Simulation summary

bare GaN(10-10), In atom (bonded to 3 C, and to N of the surface) of intact adsorbed InMe3, coverage 1.01 per nm² by r2SCAN ΔSCF on r2SCAN+rVV10 geometries (remark: not checked against measurements; at best metastable, as a reacted form is lower) -> In 3d5/2 chemical shift with respect to In bonded to 3 C in trimethylindium (TMI) vapor -1.84 eV, In 3d5/2 initial-state shift vs. In bonded to 3 C in gas-phase InMe3 -0.18 eV, core-hole screening contribution to the In 3d5/2 BE shift, referenced to In bonded to 3 C in gaseous TMI -1.66 eV
clean In₀.₅Ga₀.₅As(110) slab, surface In atom (bonded to 3 As, and to F of the adsorbate; 0.4 Å below the adsorbate-free surface's top heavy atom) beside reacted NF3 (split into F2N (on As) and F (on Ga and In)), areal coverage of 0.69 per square nanometer by PBEsol ΔSCF on r2SCAN+rVV10 geometries (remark: its lab check passed, but had no case like this; the alloy is an ordered stand-in; other products may be lower) -> In 3d5/2 chemical shift referenced to the substrate's own In 3d5/2 line 0.30 eV
OH-terminated bixbyite In₂O₃(111) with a bridging OH density of 3.4 nm⁻², surface In atom (bonded to 5 O, and to N of the adsorbate; 1.1 Å below the adsorbate-free surface's top heavy atom) beside the adsorbed product of the step O-Sn(NMe2)3* + H2O → O-Sn(NMe2)2(OH)* + HNMe2 (earlier: Sn(NMe2)4 binds at O-H and loses NMe2 as HNMe2), areal coverage of 0.56 per square nanometer by PBEsol ΔSCF on r2SCAN+rVV10 geometries (remark: its lab check passed, but had no case like this; the product may have lower forms) -> In 3d5/2 chemical shift referenced to the substrate's own In 3d5/2 line 0.08 eV
uncovered (100) face of copper, In atom (in CH3In; bonded to C, and to 4 Cu of the surface) of reacted InMe3 (split into CH3In (on Cu) and 2 × CH3 (on Cu)), areal coverage of 0.99 per square nanometer by PBEsol ΔSCF on r2SCAN+rVV10 geometries (remark: not checked against measurements; other products may be lower) -> work-function-corrected In 3d5/2 core-level shift relative to In bonded to 3 C in gaseous InMe3 (adsorbate-free surface Φ added) -1.67 eV